compound; space group; method; result
tetragonal Ir5MgTa4; P4/mmm, No. 123; r2SCAN; "elastic tensor component C11 357 GPa; elastic tensor component C12 192 GPa; elastic tensor component C13 178 GPa; elastic tensor component C33 346 GPa; elastic tensor component C44 128 GPa; elastic tensor component C66 68.7 GPa"
monoclinic Br2I4ThTl2; C2/m, No. 12; r2SCAN+rVV10; energy spacing of the two uppermost valence bands 0.07 eV
rhombohedral Cl6GaIn2Np; R3, No. 146; r2SCAN+U; magnetic moment 0.40 μB per atom
orthorhombic Mg3MnN3; Cmcm, No. 63; r2SCAN; "principal EFG component Vzz at the Mn site 4.59 ×10²¹ V/m²; electric field gradient asymmetry η at the manganese nucleus 0.04; absolute value of the nuclear quadrupole coupling constant of manganese 36.6 MHz; max. NQR freq. (Mn) 11.0 MHz"